Computed values

Compound	System	Theory	Remark	Result
amorphous Ta$_{2}$O$_{5}$ with 4.7 OH groups/nm²	C atom (in C3H8AlO2; bonded to H, O and 2 C) of the adsorbed product of the step O-AlMe(OiPr)* + H2O → O-Al(OH)(OiPr)* + CH4 (earlier: AlMe2(OiPr) monomer binds at O-H and loses Me as CH4), 0.79 nm⁻² coverage	PBEsol ΔSCF on r²SCAN+rVV10 geometries	not checked against measurements; one small patch, and a learned potential made the glass; the surface is metastable, as it has a lower form; the product may have lower forms	C 1s core-level shift with respect to C bound to H, O and 2 C in gas-phase dimethylaluminum isopropoxide -1.15 eV
bare (111)-oriented Rh	band of the symmetric Rh-O stretch of O bonded to C and three Rh (mixed with the motion of the slab's own bonds; skeletal bend at Rh bonded to O and 9 Rh; one mode per cell) at the reacting site before the step OMe* → O* + CH3* (earlier: OMe is adsorbed alone), cell area 1.0 nm²	rev-vdW-DF2	-	bond length averaged over the stretching bonds 2.134 Å